{"compound": "hydrogen interstitial (H_i) in low-density amorphous InGaZnO4, density 5.53 g/cc", "method": "HISS", "remark": "a learned potential made the glass; not checked against measurements; some of its traps are shallow in r2SCAN, and may ionise in a larger cell", "standard deviation across sites of the energy of a hydroxyl next to two trapped electrons relative to the hydride in charge state -1 [eV]": 0.41}